Simulation summary

clean TiN(100) slab, N atom (in C2H6N; bonded to 2 C, and to Ti of the surface) of the adsorbed product of the step Sn(NMe2)4 → Sn(NMe2)3* + NMe2*, coverage 0.86 per nm² by r2SCAN ΔSCF on r2SCAN+rVV10 geometries (remark: not checked against measurements; the product may have lower forms) → initial-state part of the N 1s shift (relative to N bonded to 2 C and Sn in gaseous Sn(NMe2)4, after adding the adsorbate-free surface's work function) -0.72 eV
cubic BN [F-43m, No. 216], Be(B)–Be(B) pair, charge 0, atom: N with 3 B at 1.52 to 1.54 Å and 1 Be at 1.62 Å, 1.6 Å from the defect by r2SCAN ΔSCF (remark: such values missed their lab check; the ground state's spin is unsure) → initial-state part of the N 1s shift (relative to the perfect crystal) -1.21 eV
Si3N4-covered Si(111), N atom (bonded to 1 H at 1.01 Å and 2 Si at 1.69 to 1.73 Å; 3.2 Å from the defect's centre; 5.0 Å into the amorphous Si3N4 from the other interface) at an N vacancy (charge 0; spin moment 1 μB; 4.2 Å into the amorphous Si3N4 from the interface) in a stack by PBEsol ΔSCF on HSE06 geometries (remark: atoms' shifts narrowly missed their lab check; one small model of the interface; atoms move off their sites) → initial-state part of the N 1s shift (relative to the mean line inside the amorphous Si3N4 without the defect) -0.17 eV, final-state (screening) part of the N 1s shift (relative to the mean line inside the amorphous Si3N4 without the defect) 0.18 eV
Al2SiO5 on (0001)-oriented GaN, N atom (bonded to 4 Ga at 1.92 to 2.00 Å; 2.0 Å from the defect's centre; 1.5 Å into the GaN from the interface at the Ga face (0001) of GaN) at a Ga dangling bond (backed by three N) (charge 0; spin moment 1 μB; 0.8 Å into the GaN from the interface at the Ga face (0001) of GaN) in a stack by PBEsol ΔSCF on HSE06 geometries (remark: atoms' shifts narrowly missed their lab check; one small model of the interface) → initial-state part of the N 1s shift (relative to the mean line inside the GaN without the defect) 0.07 eV, final-state (screening) part of the N 1s shift (relative to the mean line inside the GaN without the defect) -0.05 eV